At the r²SCAN+rVV10 level, bulk FE-HfO2 (Pca21) (mechanically free) (remark: not checked against measurements) shows an edge a of its 12-atom cell of 5.221 Å, an edge b of its 12-atom cell of 5.012 Å and an edge c of its 12-atom cell of 5.035 Å.

At the r²SCAN+rVV10 level, bulk wurtzite Zn0.67Mg0.33O (ordered alloy with zigzag chains of the rarer cation, stress-free) (remark: not checked against measurements) shows an edge a of its 12-atom cell of 5.607 Å, an edge b of its 12-atom cell of 5.609 Å and an edge c of its 12-atom cell of 5.167 Å.

At the r²SCAN+rVV10 level, bulk FE-Hf0.5Zr0.5O2 (Pca21) (ordered alloy, at +2% biaxial strain in its (111) plane) (remark: not checked against measurements) shows an edge a of its 12-atom cell of 5.295 Å, an edge b of its 12-atom cell of 5.076 Å and an edge c of its 12-atom cell of 5.091 Å.